{"formula": "Ta3NbW2Ru2", "sg": "Pmm2, #25", "case": "Va_{Ta}× (site 2 of 3), 32-atom supercell, elemental reference states", "xc": "HSE06", "remark": "doubtful: it includes the strain energy of another functional's geometry", "formation energy [eV]": 4.99}